Formula & Space group & Case & Functional & Remark & Electron effective mass m* [m₀] & observed \\
\hline
tetragonal BaTiO3 & - & +1% uniaxial strain parallel to [100] & DFT-PBE & - & 0.66 & BaTiO3 (P4mm): electron mass 6.5 m_e (n-type) \\
SnSi2O6 & C222 & - & DFT-PBEsol & - & 0.62 & - \\
4H-GeC & P63mc & -1% biaxial strain in the (0001) plane & SCAN & - & 0.36 & - \\
tin cadmium oxide SnCdO2 & P4mm & in the SnZnO2 lattice & r²SCAN+rVV10 & - & 0.34 & - \\
WMo2S6 & Cm & +1.5% biaxial strain in the (001) plane & GFN1-xTB (tight binding) & doubtful & 0.70 & - \\
zinc-blende GaAs & F-43m & biaxial ε∥ = -1%, (110) plane & DFT-PBEsol & - & 0.03 & unstrained GaAs (zincblende, F-43m): electron mass 0.0665 m_e \\
SrC2N2S2 & C2/c & - & DFT-PBE & doubtful & 1.67 & - \\
Li4GeCO6 & C2 & at 8 GPa & mBJ & - & 2.06 & - \\